DFT results

| crystal | symmetry | case | functional | remark | result |
|---|---|---|---|---|---|
| SnSrSb<sub>2</sub> | P2<sub>1</sub>2<sub>1</sub>2<sub>1</sub> | - | r²SCAN+rVV10 | - | G 18 GPa; Young's modulus 45 GPa |
| Ni<sub>3</sub>Fe<sub>3</sub>Sb<sub>4</sub> | P2/m | - | r²SCAN+rVV10 | - | cell volume per atom 16 Å³/atom |
| ordered FeGa<sub>1.5</sub>Al<sub>2.5</sub> | P4/mmm | - | r2SCAN | - | mass density 4.78 g/cm^3; ΔE vs. competing phases 147 meV/atom; cohesive energy 3.60 eV atom⁻¹; N(E<sub>F</sub>) 0.25 per eV per atom |
| GeW<sub>2</sub>O<sub>6</sub> | P2<sub>1</sub>/m | - | r2SCAN | - | cell volume per atom 14 Å³/atom |
| BaVSe4 | P1 | - | r2SCAN | - | mass density 5.35 g/cm^3; ΔE vs. competing phases 6 meV/atom; cohesive energy 4.04 eV atom⁻¹ |
| Sc<sub>2</sub>B | Pmmm | - | r2SCAN | the magnetic order is undecided | magnetization M 0.1 μ_B/atom |
| Rh<sub>3</sub>BiS<sub>6</sub> | P2<sub>1</sub> | - | r²SCAN+rVV10 | - | cell volume per atom 19 Å³/atom |
| AlMnSi | Cmcm | spin-unpolarized | r2SCAN | - | formation energy from the elements 0.1 eV atom⁻¹ |
| AlCu | P2<sub>1</sub>3 | - | PBEsol | - | magnetization M 0.0 μ_B/atom |
| AuMnTiP | Pm | - | r²SCAN+rVV10 | - | mass density 8.65 g/cm^3; ΔE vs. competing phases 63 meV/atom; cohesive energy 4.72 eV atom⁻¹; N(E<sub>F</sub>) 0.41 per eV per atom |
| MnZrSi | P-62m | - | r2SCAN | - | mass density 5.92 g/cm^3; ΔE vs. competing phases 10 meV/atom; cohesive energy 5.29 eV atom⁻¹; N(E<sub>F</sub>) 0.40 per eV per atom |
| Rh<sub>2</sub>BaGe<sub>2</sub>As<sub>4</sub> | P2/m | spin-unpolarized | r2SCAN | - | mass density 6.71 g/cm^3; cohesive energy 3.95 eV atom⁻¹; N(E<sub>F</sub>) 0.439 per eV per atom |